r2SCAN gives In1 La1 Tl2 (No. 123) a total magnetic moment per atom of 0.00 μB/atom.